DFT results

At the r2SCAN level, Cu1 O3 W1 (R3̄c, #167) shows a total magnetic moment per atom of 0.00 μB/atom.
At the r²SCAN+rVV10 level, I2 O1 W1 (C2/m, #12) (remark: the magnetic order is undecided) shows a total magnetic moment per atom of 0.00 μB/atom.
According to r2SCAN, Ge1 Y4 (P3̄m1, #164) (remark: the magnetic order is undecided) has a total magnetic moment per atom of 0.00 μB/atom.
At the r2SCAN level, Ga7B3 (P-3) shows a total magnetic moment per atom of 0.00 μB/atom.
At the r2SCAN level, ScGa5As (P4/nmm) shows a total magnetic moment per atom of 0.00 μB/atom.
According to r2SCAN, GaZr3N5 (Cmcm) has a total magnetic moment per atom of 0.00 μB/atom.
At the revTPSS level, As3 B1 Ti5 (P6₃/mcm, #193) shows a total magnetic moment per atom of 0.00 μB/atom.
At the r2SCAN level, F4 Ge1 Zn1 (I4̄, #82) shows a total magnetic moment per atom of 0.00 μB/atom.
According to r²SCAN+rVV10, YSn2TaN4 (C2/c) has a total magnetic moment per atom of 0.00 μB/atom.
At the r²SCAN+U level, As1 Ca1 Fe1 O5 (P2₁2₁2₁, #19) shows a total magnetic moment per atom of 0.00 μB/atom.
At the r²SCAN+rVV10 level, Nb5 Se8 (C2/m, #12) shows a total magnetic moment per atom of 0.00 μB/atom.
At the r2SCAN level, Ba1 Rh5 V3 (Cmcm, #63) shows a total magnetic moment per atom of 0.00 μB/atom.